Q: What does DFT (PBEsol) give for VTl2F4 in I4/mmm (+0.8% biaxial strain in the (001) plane)?
A: The mean atomic volume is 17 Å3/atom.

Task: estimate the DFT (PBEsol) result for rhombohedral MgSn3S2Se2 in R3m, no. 160.
Answer: mean atomic volume 24 Å3/atom

Task: estimate the PBEsol+D3(BJ) result for Mg2Zn2S3Se in Pm (+0.8% uniaxial strain along [010]).
Answer: mean atomic volume 21 Å3/atom

Q: What does PET-MAD-S 1.6 (machine-learned potential) give for orthorhombic Ag2CdSnSe2Te2 in Fmm2, no. 42?
A: The mean atomic volume is 31 Å3/atom.